Simulation summary

* rearranged form of amorphous InGaZnO4 with OH, then modified (OH replaced by Br: 5.2 per nm²), recoil ejection of GaBr from the surface, kick along the outward normal to the group GaBr as a whole with ligands that it shared with its neighbours, which has 4 Ga-O and 1 Br-In bonds to the surface and whose Ga lies 2.33 Å below the highest atom, 1.16 nm² cell at 0 K: r²SCAN (remark: a learned potential made the glass) mean length of its Ga-O bonds to the surface (before the kick) 1.91 Å, length of its Br-In bond to the surface (before the kick) 2.56 Å, Ga-Br bond length within the group (before the kick) 2.68 Å, total Bader charge of the group (before the kick) 1.33 e, Bader charge of the kicked Ga (before the kick) 1.84 e, mean Bader charge of the In bonded to it (before the kick) 1.75 e